Task: estimate the r²SCAN+rVV10 on rescaled r²SCAN geometries result for one Cl atom captured by the Mo monovacancy in MoN (molybdenum mononitride) (Pnma, #62) (remark: not checked against measurements; the small cell strains the interstitial, raising its energy).
Answer: log10 of the vacancies per host atom needed to trap half of the Cl (100 °C) -29.7, log10 of the vacancies per host atom needed to trap half of the Cl (400 °C) -16.7 and log10 of the vacancies per host atom needed to trap half of the Cl (800 °C) -10.6

Task: estimate the r²SCAN+rVV10 on rescaled r²SCAN geometries result for one Cl atom captured by the N monovacancy in NbN (niobium(III) nitride) (P-6m2, #187) (remark: not checked against measurements; the small cell strains the interstitial, raising its energy).
Answer: log10 of the vacancies per host atom needed to trap half of the Cl (100 °C) -113.6, log10 of the vacancies per host atom needed to trap half of the Cl (400 °C) -62.8 and log10 of the vacancies per host atom needed to trap half of the Cl (800 °C) -39.2